Task: estimate the r2SCAN+rVV10 result for a sheet of Sb2S3 (R-3m) (1 layer) (remark: doubtful: it includes the strain energy of another functional's geometry).
Answer: ΔH_f -0.26 eV per atom

Task: estimate the DFT-PBEsol result for a Mg2SnS3(010) slab (Immm) (13.7 Å thin film).
Answer: E_vac − E_CBM 3.31 eV

Q: What does mBJ give for an Al_Si center in beta-Si3N4 (doped with 16.7% aluminum)?
A: The largest local magnetic moment (spin contribution) is 0.331 μB.

Q: What does optB88-vdW give for the (010) surface of PtNiSi2 (Pmc21) (17.6 Å film) (remark: doubtful: it includes the strain energy of another functional's geometry)?
A: The surface energy is 2.20 J/m².

Q: What does MS2 give for Al3In2P3Sb2 (Cm) (remark: doubtful: it includes the strain energy of another functional's geometry)?
A: The ΔH_f is -0.34 eV per atom.

Task: estimate the RPBE result for a neutral Sn vacancy in SnGe5 (P3m1) (24-atom cell, Ge-rich) (remark: doubtful: it includes the strain energy of another functional's geometry).
Answer: energy of formation 1.65 eV

Q: What does HSE06@PBE give for a diamond cubic Si(111) slab (Fd-3m) (H-capped slab of thickness 12.5 Å)?
A: The VBM depth below vacuum is 5.10 eV.

Q: What does DFT (r2SCAN) give for RuNiAl2 (P4/mmm)?
A: The DOS near E_F (about ±0.2 eV) is 0.330 states/eV per atom and the average v_F is 5.537 10⁵ m/s.

Q: What does DFT (LDA) give for an AlBNSb(11-20) slab (R3m) (8.5 Å thin film)?
A: The DOS near E_F (about ±0.2 eV) is 0.118 states/eV per atom.

Task: estimate the DFT (r2SCAN) result for an In2AlSb3(11-20) slab (P3m1) (4.5 Å thin film).
Answer: average nearest-neighbor distance 2.712 Å, geometric slab thickness excluding atomic radii 3.044 Å and min. internuclear distance 2.622 Å

Task: estimate the HSE06@PBE result for an atomically thin sheet of SnSSe (P3m1) (2-layer-thick film).
Answer: calculated E_g^dir 1.838 eV

Q: What does DFT (LDA) give for Pt2Se3Te (P3m1) (remark: doubtful: it includes the strain energy of another functional's geometry)?
A: The ΔH_f is -0.40 eV per atom.